Compound & System & Theory & Remark & Result \\
\hline
interstitial N near the interface of amorphous Al2O3 on amorphous InGaZn4O7 & 1.7 Å into the amorphous InGaZn4O7 from interface 1, bonded to 1 Al + 2 O at charge +3, bonded to 1 O + 3 Zn at charge -1 & HSE06 & one site in one model; a metastable level; the glass itself may hold the carrier; its depth differs with its charge; this method missed its lab check & trap energy E$_T$ − E$_V$ for the +1/0 transition, with respect to the a-InGaZn$_4$O$_7$ valence band 2.28 eV; (+1/0) charge transition level below the CBM of amorphous InGaZn$_4$O$_7$ 0.20 eV; trap energy E$_T$ − E$_V$ for the +1/0 transition, with respect to the a-Al$_2$O$_3$ valence band 2.08 eV; (+1/0) charge transition level below the CBM of amorphous Al$_2$O$_3$ 3.36 eV \\
interstitial Ag near the interface of amorphous HfO2 on amorphous InGaZn4O7 & 3.7 Å into the amorphous InGaZn4O7 from interface 2, bonded to 4 O at charge +5, bonded to 3 O + 3 Zn at charge +1 & r2SCAN & one site in one model; a metastable level in HSE06; the glass itself may hold the carrier; includes a wider rearrangement of the stack; the defect moves or rebonds away from this site; its depth differs with its charge & trap energy E$_T$ − E$_V$ for the +4/+1 transition, with respect to the a-InGaZn$_4$O$_7$ valence band 0.19 eV; trap energy E$_T$ − E$_V$ for the +2/+1 transition, with respect to the a-InGaZn$_4$O$_7$ valence band 0.09 eV \\